DFT results

1. OH-terminated α-cristobalite SiO₂(101) with 4.9 single Si-OH groups per nm², band of the bend of OH bonded to Si (the higher in wavenumber of 2 such; one mode per cell) at the reacting site after the step O-SiH2I* + H2O → O-SiH2(OH)* + HI (earlier: SiH2I2 binds at O-H and loses I as HI), 1.6 nm² per periodic cell: PBEsol (remark: not checked against measurements; the product may have lower forms) IR intensity per cell with the field normal to the surface 4.0 km/mol